compound  case  theory  remark  result
amorphous SiO2 with 4.1 OH per nm²  reaction O-H* + Ta(NMe2)5 → O-Ta(NMe2)4* + HNMe2 (Ta(NMe2)5 = pentakis(dimethylamido)tantalum) at a full inhibitor layer of acetic acid (bound by AcOH + OH* → C2H3O2* + H2O; 3.4 per nm²), less one molecule per cell,, 1.45 nm² cell, gas at 10 Pa  transition-state theory on rev-vdW-DF2//r2SCAN+rVV10  not checked against measurements; from a constrained structure, not a true saddle; one patch of a glass that a learned potential made; the slab has a lower form; with estimated vibrations  Arrhenius parameter Ea for the rate constant from the adsorbed state at 250 °C 0.27 eV; log10 of the rate constant from the adsorbed state in s⁻¹ at 250 °C 10.1; decadic logarithm of the reaction probability per incident molecule at 250 °C -6.9
β-Si₃N₄(0001) with mixed OH/NH termination (6.0 and 6.0 groups per nm², respectively)  reaction O-H* + Ru(PhEt)(Et-chd) → O-Ru(PhEt)(Et-chd·H)* (Ru(PhEt)(Et-chd) = (1-ethyl-1,4-cyclohexadiene)(ethylbenzene)ruthenium), 1.50 nm² surface unit cell, gas-phase pressure of 10 Pa  transition-state theory on rev-vdW-DF2//r2SCAN+rVV10  this method missed its lab check on sticking probabilities; a lower path may exist; the slab has a lower form  Arrhenius parameter Ea for the rate constant from the adsorbed state at 250 °C 1.02 eV; log10 of the rate constant from the adsorbed state in s⁻¹ at 250 °C 2.3; log10 of the back-reaction rate constant in s⁻¹ at 250 °C 9.7; log10 of the site-normalised forward rate (s⁻¹) at 250 °C, reverse step neglected -5.8